* tetragonal Pb5SnSiC (space group I-4, #82): SOGGA (remark: doubtful: it includes the strain energy of another functional's geometry) excess enthalpy over a mechanical mixture of I-4 SnPb5Si2 and I-4 SnPb5C2 8.038 meV atom⁻¹
* rhombohedral Sc3AlO6 (space group R3, #146): HSE06 hybrid DFT calculated electronic band gap 6.2 eV
* trigonal ZrP2O6F2 (space group P-3m1, #164), ε_biax = +3% in the (0001) plane: HSE06+D3(BJ) calculated electronic band gap 5.7 eV
* orthorhombic Co6Ga2TiSc3 (space group Immm, #71): PBEsol+DMFT maximum long-time d-shell magnetic moment in the paramagnetic phase 0.201 Bohr magnetons, maximum instantaneous local moment of a d shell 1.596 Bohr magnetons, quasiparticle mass renormalisation 1.454